DFT results

rhombohedral ordered In1.5Al0.5O3 (space group #148) was studied in PBEsol, with HSE06's band energies, where its acoustic-phonon share of the inverse hole mobility 1/μh (nearest 5%) equals 5 %, its hole transport relaxation time τh equals 6 fs, its μp ∥ c (uniaxial crystal) equals 3 cm² V⁻¹ s⁻¹, its mobility of holes along the most favourable axis, computed using full matrix elements equals 3 cm² V⁻¹ s⁻¹, its p-type Seebeck coefficient magnitude predicted by that model for 10¹⁸ carriers/cm³ equals 730 μV/K and its valence-band DOS mass m*_DOS based on HSE06 band energies equals 11.70 m₀. Within r2SCAN, a (31-2) slab of monoclinic CoSrBaN2 (space group #12) is found to have a surface energy of 0.50 J m-2. Within r2SCAN, a (211) slab of FeB-type hafnium monosilicide is found to have a surface energy of 1.86 J m-2. orthorhombic Al2Mg5Ba (space group #71) was studied in G0W0@r2SCAN, where its hot-electron lifetime at 2 eV (G0W0) equals 7.5 fs, its mean free path for inelastic scattering of 2 eV electrons at the G0W0 level equals 4.3 nm, its mean free path for inelastic scattering of 5 eV electrons at the G0W0 level equals 1.0 nm, its τh at 2 eV (G₀W₀) equals 3.5 fs and its inelastic scattering length of holes at 2 eV in the G0W0 approximation equals 2.2 nm. Within G0W0@r2SCAN, cubic Ag2Si (space group #225) is found to have a hot-electron lifetime at 2 eV (G0W0) of 5.5 fs, a mean free path for inelastic scattering of 2 eV electrons at the G0W0 level of 4.6 nm, a mean free path for inelastic scattering of 5 eV electrons at the G0W0 level of 2.6 nm, a τh at 2 eV (G₀W₀) of 6.4 fs and an inelastic scattering length of holes at 2 eV in the G0W0 approximation of 5.2 nm. Within r2SCAN, orthorhombic CuCo2Ge2 (space group #51) is found to have a volume of 12.6 Å³ per atom. Within r2SCAN+rVV10, scheelite-type strontium molybdate (space group #88) is found to have a ΔHf of -2.81 eV/atom. When it is measured, the formation enthalpy is -1561.1 kJ/mol, or -2.6966 eV/atom (298 K). Within r2SCAN, the (21-30) surface of TlAs (space group P63mc) is found to have a surface energy of 0.31 J m-2. HoPtGe (space group Pnma) was studied in r2SCAN, where its room-temperature resistivity equals 34.2 μΩ cm. tetragonal AuHf (space group #123) was studied in r2SCAN, with independent particles, where its film k at 365 nm equals 1.46 and its n (film, λ = 365 nm) equals 2.40. Within r2SCAN, hexagonal Sn3Hf5O (space group #193) is found to have a magnetic moment of 0.00 μB per atom. monoclinic Cd2HgS3 (space group #9) was studied in Boltzmann equation in r2SCAN, where its ratio of κL in the most conductive direction to that in the least conductive at room temperature (Boltzmann transport, r²SCAN) equals 1.25, its r2SCAN BTE phonon thermal conductivity κph in the direction of poorest heat conduction at room temperature equals 1.05 W/mK, its average frequency-normalised phonon broadening at room temperature at the r2SCAN level equals 3.0 % and its isotropic average of the lattice thermal conductivity tensor at room temperature (Boltzmann transport, r2SCAN meta-GGA) equals 1.20 W/mK. Within ensemble Monte Carlo (on r2SCAN's valleys corrected by HSE06, with an input set by hand), β-lithium gallium oxide (bands: hse06, direction: fastest, kelvin: 300, field: 100, length: 50, alpha: 0.93) (remark: with an input chosen by hand) is found to have an electron vd,max of 1.873 10⁷ cm/s, a field required for 90% of maximum electron velocity of 560 kV/cm, a field E_peak of maximum electron drift velocity of 920 kV/cm, a relative decrease in electron velocity between the peak-velocity field and twice that field of 22 %, a drift velocity of electrons in an electric field of 100 kV/cm of 0.97 10⁷ cm/s and an electron ⟨E⟩ at 100 kV/cm of 0.056 eV. Within r2SCAN, a (011) slab of orthorhombic CuRu4Ta3 (space group #47) is found to have a vacuum work function of 4.00 eV. alpha-copper(II) orthovanadate was studied in HSE06 (remark: without scattering by spins), where its κph(300 K) along a from HSE06 Boltzmann transport calculations equals 8.61 W/mK, its lattice contribution to the thermal conductivity along b at room temperature (Boltzmann transport, HSE06 hybrid functional) equals 3.89 W/mK, its c-axis lattice thermal conductivity at room temperature from the Boltzmann transport equation with HSE06 equals 7.23 W/mK, its orientation-averaged phonon thermal conductivity at room temperature excluding phonon-isotope scattering (BTE with the HSE06 hybrid functional) equals 7.10 W/mK and its phonon thermal conductivity in the direction of highest conductivity at room temperature from HSE06 Boltzmann transport calculations equals 11.83 W/mK. hexagonal In2CaP2 (space group #194) was studied in r2SCAN+rVV10, where its magnetic moment equals 0.00 μB per atom. Within r2SCAN, the (118) surface of TiAl2 (space group I41/amd) is found to have a vacuum work function of 4.34 eV. Within AMSET without the carriers' screening of phonons (r2SCAN's bands fitted to HSE06's, with spin-orbit coupling), orthorhombic K2SnO3 (potassium stannate) (space group #62) is found to have a μe (AMSET, 900 K) of 5 cm² V⁻¹ s⁻¹, a (S²σ)_max (n-type, T = 900 K, AMSET) of 1.7 μW/(cm K²), a S (AMSET, ne = 10¹⁹ cm⁻³, T = 900 K) of -329 μV/K, a maximum n-type thermoelectric figure of merit at 900 K for an assumed κL of 0.14, an electron mobility μe at 900 K along the second-highest-mobility axis (AMSET) of 5 cm² V⁻¹ s⁻¹ and an inverse electron lifetime due to polar phonons in the impurity-free crystal at 900 K of 707.4 per ps. hexagonal Zr3InN2 (space group #194) was studied in r2SCAN, with independent particles, where its film k at 193 nm equals 1.88 and its n (film, λ = 193 nm) equals 2.01. trigonal AlBiTeO6 (space group #163) was studied in HSE06, where its calculated direct band gap equals 4.00 eV. Within r2SCAN, a (100) slab of spinel Co2ZnS4 (NM calculation) (remark: may be polar) is found to have a surface energy of 1.08 J m-2. orthorhombic AlFeSc (space group #63) was studied in r2SCAN, where its magnetic moment equals 0.53 μB per atom. hexagonal Nb4SiC3 (space group #194) was studied in r2SCAN, where its shear modulus equals 135 GPa and its elastic modulus equals 345 GPa. Within r2SCAN, from the Fermi surface, Ni5ZnAl2 (space group Cmmm) is found to have a mean intraband plasma frequency of 3.23 eV.